Simulation summary

| compound | space group | system | functional | remark | surface energy [J/m2] |
|---|---|---|---|---|---|
| TiW$_2$Mn | F$\bar{4}$3m | (110)-oriented surface, 8.6 Å film | BLYP | doubtful: it includes the strain energy of another functional's geometry | 2.25 |
| CoPt2 | Cmcm | (001) surface, 7.6 Å film | GGA-PBEsol | - | 2.49 |
| HfTiGe | P$\bar{6}$2m | (10$\bar{1}$0)-oriented surface, 12.1 Å film | GGA-PBEsol | - | 2.46 |
| CoNi2Te2 | Ibam | (010) surface, 5.2 Å film | HSE06 | doubtful: it includes the strain energy of another functional's geometry | 0.41 |